DFT results

crystal & symmetry & system & functional & result \\
\hline
BaCaZn2Sn2 & Cm & - & PBEsol & mass density 5.738 g/cc; average nearest-neighbor distance 2.916 Å; mean separation ⟨d⟩ between calcium and its 14 closest neighbors 3.332 Å; mean separation ⟨d⟩ between barium and its 14 closest neighbors 3.742 Å \\
ZrTi$_2$VS$_8$ & P$\bar{1}$ & neutral v$_{\mathrm{Ti}}$ defect (site 1 of 2), 36-atom cell & PBEsol & near-Fermi-level density of states (DOS, window half-width ≈ 0.4 eV) 0.369 states/eV per atom; total magnetization of the cell 0.000 μ_B; largest on-site spin moment 0.000 μ_B \\